| Formula | System | Theory | Remark | Result |
|---|---|---|---|---|
| cleavage of ZrBr2* into ZrBr* + Br* on a D0₂₃ ZrAl3(110) slab terminated by Al | - | harmonic transition-state theory on optB88-vdW//rev-vdW-DF2 | the same calculation in rev-vdW-DF2 missed its lab check on barriers; the saddle has no imaginary mode on a rigid slab | log₁₀ of the forward rate constant kf (s⁻¹) at 200 °C 5.9; log₁₀ of the forward rate constant kf (s⁻¹) at 300 °C 7.0; log₁₀ of the forward rate constant kf (s⁻¹) at 400 °C 7.8; log10 of the reverse rate constant in s⁻¹ at 300 °C, per site at unit coverages 8.0 |
| adsorbed CHOH → adsorbed COH + adsorbed H on θ-CuAl2(101) with Al/Cu termination | - | harmonic transition-state theory on RPBE//rev-vdW-DF2 | - | log₁₀ of the forward rate constant kf (s⁻¹) at 200 °C 3.2; log₁₀ of the forward rate constant kf (s⁻¹) at 300 °C 5.0; log₁₀ of the forward rate constant kf (s⁻¹) at 400 °C 6.4; log10 of the reverse rate constant in s⁻¹ at 300 °C, per site at unit coverages 9.6 |
| elementary step Ru(acac)2* + O* → Ru(acac)* + CH3C(O)2CHC(CH3)O* (acac = acetylacetonate) on Ru(10-11) | acac: acetylacetonate | harmonic transition-state theory on rev-vdW-DF2 | this method missed its lab check on barriers; the path may rise further; a much lower path may exist; only an estimate, as no saddle converged | log10 of the forward rate constant in s⁻¹ at 200 °C, per site at unit coverages -13.1; log10 of the forward rate constant in s⁻¹ at 300 °C, per site at unit coverages -8.7; log10 of the forward rate constant in s⁻¹ at 400 °C, per site at unit coverages -5.5 |
| decomposition of surface-bound HCHO to surface-bound CH2 and O on Rh(111) with 11.9 coadsorbed F atoms per nm² | surface cell area 1.01 nm² | harmonic transition-state theory on rev-vdW-DF2 | this method missed its lab check on clean surfaces' barriers; the barrier may be too high, as the path starts above the reactants' lowest state; the layer rearranges into a higher form than its reference, and a lower one may exist | log₁₀ of the forward rate constant kf (s⁻¹) at 200 °C -20.0; log₁₀ of the forward rate constant kf (s⁻¹) at 300 °C -14.4; log₁₀ of the forward rate constant kf (s⁻¹) at 400 °C -10.5; log10 of the reverse rate constant in s⁻¹ at 300 °C, per site at unit coverages -4.9; log10(reaction probability per collision from the gas) at 300 °C, site blocking by the layer ignored -21.1 |
| the reaction Ru(Me-amd)2(CO)2* → Ru(CH3NC(CH3)NCH2)(Me-amd)(CO)2* + H* on Al-terminated RuAl(100) precovered with 22.3 Ru per nm² | 1.61 nm² cell, Me-amd: N,N'-dimethylacetamidinate | harmonic transition-state theory on rev-vdW-DF2 | this method missed its lab check on clean surfaces' barriers; an adsorbed state may be short-lived; the search may have missed a lower arrangement of the layer; may be too fast, as any rise to the separated fragments isn't counted | log₁₀ of the forward rate constant kf (s⁻¹) at 200 °C 8.8; log₁₀ of the forward rate constant kf (s⁻¹) at 300 °C 9.6; log₁₀ of the forward rate constant kf (s⁻¹) at 400 °C 10.2 |
| the reaction Co(CO)3(NO)* → Co(CO)2(NO)* + CO* on Co/Si-terminated CoSi(100) precovered with 6.8 Cl per nm² | 1.17 nm² cell | harmonic transition-state theory on rev-vdW-DF2 | this method missed its lab check on clean surfaces' barriers; the surface itself rearranges; a bond is so stretched that an adsorbate may be little more than its pieces; the layer rearranges into a higher form than its reference, and a lower one may exist; may be too fast, as any rise to the separated fragments isn't counted | log₁₀ of the forward rate constant kf (s⁻¹) at 200 °C 1.7; log₁₀ of the forward rate constant kf (s⁻¹) at 300 °C 4.0; log₁₀ of the forward rate constant kf (s⁻¹) at 400 °C 5.5 |
| reaction Si3H8* → SiH3SiHSiH3* + H* on Si-terminated tetragonal MoSi2(112) precovered with 3.6 (Cp) per nm² | surface cell area 1.65 nm² | harmonic transition-state theory on rev-vdW-DF2 | this method missed its lab check on clean surfaces' barriers; the barrier may be too high, as the path starts above the reactants' lowest state; the layer rearranges into a higher form than its reference, and a lower one may exist; the search may have missed a lower arrangement of the layer | log₁₀ of the forward rate constant kf (s⁻¹) at 200 °C -2.2; log₁₀ of the forward rate constant kf (s⁻¹) at 300 °C 0.2; log₁₀ of the forward rate constant kf (s⁻¹) at 400 °C 1.8; log10(reaction probability per collision from the gas) at 300 °C, site blocking by the layer ignored -13.5 |
| Al(CH3)3* → Al(CH3)2* + CH3* on (CH3)3CN-precovered Mo(321) (3.0 (CH3)3CN/nm²) | surface cell area 1.67 nm² | harmonic transition-state theory on r2SCAN+rVV10//rev-vdW-DF2 | the same calculation in rev-vdW-DF2 missed its lab check on clean surfaces' barriers; it may split as it lands; the layer has a lower arrangement that the search missed; the layer rearranges into a higher form than its reference, and a lower one may exist; the search may have missed a lower arrangement of the layer; may be too fast, as any rise to the separated fragments isn't counted | log₁₀ of the forward rate constant kf (s⁻¹) at 200 °C 10.4; log₁₀ of the forward rate constant kf (s⁻¹) at 300 °C 10.8; log₁₀ of the forward rate constant kf (s⁻¹) at 400 °C 11.1 |
| dissociation step *Co(CH2CHCH2)(CO)3 → *Co(CH2CHCH2)(CO)2 + *CO on the (110) facet of CoSi2 terminated by both Co and Si | - | harmonic transition-state theory on RPBE//rev-vdW-DF2 | an adsorbed state has a lower form, perhaps behind a barrier; DFT didn't follow the whole path; the reactant is unbound in this method, so this means little | log₁₀ of the forward rate constant kf (s⁻¹) at 200 °C 7.9; log₁₀ of the forward rate constant kf (s⁻¹) at 300 °C 8.6; log₁₀ of the forward rate constant kf (s⁻¹) at 400 °C 9.0 |
| CH3C(CH2)NH2* → CH2C(CH2)NH2* + H* on η2-CuAl(001) (Al/Cu-terminated, axis convention b < c < a) | - | harmonic transition-state theory on r2SCAN+rVV10//rev-vdW-DF2 | the same calculation in rev-vdW-DF2 missed its lab check on barriers | log₁₀ of the forward rate constant kf (s⁻¹) at 200 °C 1.4; log₁₀ of the forward rate constant kf (s⁻¹) at 300 °C 3.6; log₁₀ of the forward rate constant kf (s⁻¹) at 400 °C 5.1; log10 of the reverse rate constant in s⁻¹ at 300 °C, per site at unit coverages 4.1; common logarithm of the reaction probability per molecule striking the surface from the gas at 300 °C 0.0 |
| splitting of surface-bound Ni(CH2CHCH2)2 into surface-bound Ni(CH2CHCH2)(CH2CHCH) and H on the Ni/Si-terminated (111) face of NiSi already carrying 5.2 CH3 adsorbates per square nanometer | surface cell area 1.16 nm² | harmonic transition-state theory on r2SCAN+rVV10//rev-vdW-DF2 | the same calculation in rev-vdW-DF2 missed its lab check on clean surfaces' barriers; the surface itself rearranges; the layer rearranges into a higher form than its reference, and a lower one may exist; may be too fast, as any rise to the separated fragments isn't counted | log₁₀ of the forward rate constant kf (s⁻¹) at 200 °C -2.6; log₁₀ of the forward rate constant kf (s⁻¹) at 300 °C -0.5; log₁₀ of the forward rate constant kf (s⁻¹) at 400 °C 1.0; log10(reaction probability per collision from the gas) at 300 °C, site blocking by the layer ignored -12.6 |
| the reaction Hf(N(CH3)2)(NH2)* → Hf(NH2)* + N(CH3)2* on Hf/N-terminated HfN(100) | - | harmonic transition-state theory on RPBE//rev-vdW-DF2 | - | log₁₀ of the forward rate constant kf (s⁻¹) at 200 °C -4.3; log₁₀ of the forward rate constant kf (s⁻¹) at 300 °C -1.3; log₁₀ of the forward rate constant kf (s⁻¹) at 400 °C 0.8; log10 of the reverse rate constant in s⁻¹ at 300 °C, per site at unit coverages 5.7 |
| the reaction Ir(CH2CHCH2)(CO)3* → Ir(CO)3* + CH2CHCH2* on Ir(111) precovered with 5.6 CO per nm² | 1.61 nm² cell | harmonic transition-state theory on rev-vdW-DF2 | this method missed its lab check on clean surfaces' barriers; a bond is so stretched that an adsorbate may be little more than its pieces; a ligand is bound by another atom than usual; an adsorbed state may be short-lived; the barrier may be far too high, as the path may not begin at the reactant's lowest pose; may be too fast, as any rise to the separated fragments isn't counted | log₁₀ of the forward rate constant kf (s⁻¹) at 200 °C 0.7; log₁₀ of the forward rate constant kf (s⁻¹) at 300 °C 2.9; log₁₀ of the forward rate constant kf (s⁻¹) at 400 °C 4.4 |
| the reaction SiHCl3* → SiCl3* + H* on Si-terminated PtSi(011) (axes b < a < c) precovered with 3.8 PF3 per nm² | 1.58 nm² cell | harmonic transition-state theory on rev-vdW-DF2 | this method missed its lab check on clean surfaces' barriers; the layer has a lower arrangement that the search missed; may be too fast, as any rise to the separated fragments isn't counted | log₁₀ of the forward rate constant kf (s⁻¹) at 200 °C 8.0; log₁₀ of the forward rate constant kf (s⁻¹) at 300 °C 8.7; log₁₀ of the forward rate constant kf (s⁻¹) at 400 °C 9.2; log10(reaction probability per collision from the gas) at 300 °C, site blocking by the layer ignored -3.8 |
| reaction Mo((CH3)3CN)2* → Mo(CH3C(CH2)(CH3)N)((CH3)3CN)* + H* on Si-terminated Mo5Si3(110) | - | harmonic transition-state theory on optB88-vdW//rev-vdW-DF2 | the same calculation in rev-vdW-DF2 missed its lab check on barriers | log₁₀ of the forward rate constant kf (s⁻¹) at 200 °C -2.3; log₁₀ of the forward rate constant kf (s⁻¹) at 300 °C 0.4; log₁₀ of the forward rate constant kf (s⁻¹) at 400 °C 2.3; log10 of the reverse rate constant in s⁻¹ at 300 °C, per site at unit coverages -4.3 |
| the reaction Ni(CH3N(CH3)CH2C(CH3)O)(dmap)* → Ni(dmap)* + CH3N(CH3)CH2C(CH3)O* on Ni(111) | dmap: 1-dimethylamino-2-propoxide | harmonic transition-state theory on rev-vdW-DF2 | this method missed its lab check on barriers; no saddle was found on the path | log₁₀ of the forward rate constant kf (s⁻¹) at 200 °C 7.5; log₁₀ of the forward rate constant kf (s⁻¹) at 300 °C 8.7; log₁₀ of the forward rate constant kf (s⁻¹) at 400 °C 9.6 |
| elementary step Si2H6* → SiH3SiH2* + H* on the Si termination of Mo3Si(110) at 17.7 nm⁻² F precoverage | surface cell area 1.35 nm² | harmonic transition-state theory on rev-vdW-DF2 | this method missed its lab check on clean surfaces' barriers; the surface itself rearranges; it may split as it lands; the layer rearranges into a higher form than its reference, and a lower one may exist | log₁₀ of the forward rate constant kf (s⁻¹) at 200 °C -16.9; log₁₀ of the forward rate constant kf (s⁻¹) at 300 °C -12.1; log₁₀ of the forward rate constant kf (s⁻¹) at 400 °C -8.7 |
| AlH(acac)* → AlH* + acac* on the Al-terminated NiAl(100) surface | acac: acetylacetonate | harmonic transition-state theory on RPBE//rev-vdW-DF2 | - | log₁₀ of the forward rate constant kf (s⁻¹) at 200 °C 6.0; log₁₀ of the forward rate constant kf (s⁻¹) at 300 °C 7.3; log₁₀ of the forward rate constant kf (s⁻¹) at 400 °C 8.2; log10 of the reverse rate constant in s⁻¹ at 300 °C, per site at unit coverages 4.6 |
| the reaction Ti(CH3)(Cp)* → Ti(Cp)* + CH3* on Si/Ti-terminated C54-TiSi2(131) (axes a < b < c) | - | harmonic transition-state theory on rev-vdW-DF2 | this method missed its lab check on barriers | log₁₀ of the forward rate constant kf (s⁻¹) at 200 °C 2.2; log₁₀ of the forward rate constant kf (s⁻¹) at 300 °C 4.1; log₁₀ of the forward rate constant kf (s⁻¹) at 400 °C 5.5; log10 of the reverse rate constant in s⁻¹ at 300 °C, per site at unit coverages 9.9 |
| elementary step CH2CH* → C2H2* + H* over Al/Rh-terminated RhAl(110) with 15.8 Al adatoms per nm² | surface cell area 1.01 nm² | harmonic transition-state theory on r2SCAN+rVV10//rev-vdW-DF2 | the same calculation in rev-vdW-DF2 missed its lab check on clean surfaces' barriers; the surface itself rearranges | log₁₀ of the forward rate constant kf (s⁻¹) at 200 °C 5.0; log₁₀ of the forward rate constant kf (s⁻¹) at 300 °C 6.4; log₁₀ of the forward rate constant kf (s⁻¹) at 400 °C 7.4; log10 of the reverse rate constant in s⁻¹ at 300 °C, per site at unit coverages 7.5 |
| reaction Si3H8* → SiH3SiH2* + SiH3* on Ni-terminated δ-Ni2Si(100) (axes b < a < c) precovered with 5.7 Cl per nm² | surface cell area 1.05 nm² | harmonic transition-state theory on optB88-vdW//rev-vdW-DF2 | the same calculation in rev-vdW-DF2 missed its lab check on clean surfaces' barriers; an adsorbed state may be short-lived; it may split as it lands; only an estimate, as no saddle converged | log₁₀ of the forward rate constant kf (s⁻¹) at 200 °C 2.7; log₁₀ of the forward rate constant kf (s⁻¹) at 300 °C 4.3; log₁₀ of the forward rate constant kf (s⁻¹) at 400 °C 5.5 |
| HCOO(ads) → CO2(ads) + H(ads) on the Pt(111) surface | - | harmonic transition-state theory on RPBE//rev-vdW-DF2 | - | log₁₀ of the forward rate constant kf (s⁻¹) at 200 °C 2.8; log₁₀ of the forward rate constant kf (s⁻¹) at 300 °C 4.6; log₁₀ of the forward rate constant kf (s⁻¹) at 400 °C 5.9; log10 of the reverse rate constant in s⁻¹ at 300 °C, per site at unit coverages -6.1 |
| Al(CH2CHCH2)(C2H5)* → Al(C2H5)* + CH2CHCH2* on Al-terminated Ni2Al3(10-11) | - | harmonic transition-state theory on r2SCAN+rVV10//rev-vdW-DF2 | the same calculation in rev-vdW-DF2 missed its lab check on barriers; the saddle has no imaginary mode on a rigid slab | log₁₀ of the forward rate constant kf (s⁻¹) at 200 °C 11.4; log₁₀ of the forward rate constant kf (s⁻¹) at 300 °C 11.6; log₁₀ of the forward rate constant kf (s⁻¹) at 400 °C 11.7; log10 of the reverse rate constant in s⁻¹ at 300 °C, per site at unit coverages 7.6 |
| elementary step Si2Cl6* → SiCl2SiCl3* + Cl* on the Si termination of NbSi2(10-12) at 13.7 nm⁻² F precoverage | surface cell area 1.53 nm² | harmonic transition-state theory on rev-vdW-DF2 | this method missed its lab check on clean surfaces' barriers; the surface itself rearranges; may include a further rebuilding of the surface; may be too fast, as any rise to the separated fragments isn't counted | log₁₀ of the forward rate constant kf (s⁻¹) at 200 °C -10.6; log₁₀ of the forward rate constant kf (s⁻¹) at 300 °C -6.6; log₁₀ of the forward rate constant kf (s⁻¹) at 400 °C -3.9; log10(reaction probability per collision from the gas) at 300 °C, site blocking by the layer ignored -19.5 |